DFT results

Formula  Case  Method  Remark  Relative phase energy with the monoclinic film taken as zero [meV per formula unit]
Al-doped tetragonal (P42/nmc) ZrO$_{2}$ with Al on 12.5% of cation sites and compensating vacancies on 3.12% of O sites  polar-phase (001) in-plane lattice, ε$_{∥}$ = 0%, this phase in its lowest-energy epitaxial orientation, single quasirandom Zr$_{28}$Al$_{4}$O$_{62}$ supercell  PBEsol  the same calculation in r2SCAN+rVV10 missed its lab check; the tetragonal cell is distorted, and is tetragonal only on average  8.5
tetragonal (P42/nmc) ZrO2 with Sr on 6.25% of the cation sites and compensating vacancies on 3.12% of the O sites  clamped to the polar phase's (111) plane at +2% biaxial strain, in its own lowest orientation, one quasi-random Zr30Sr2O62 cell  PBEsol  the same calculation in r2SCAN+rVV10 missed its lab check; the tetragonal cell has distorted in this method  -22.5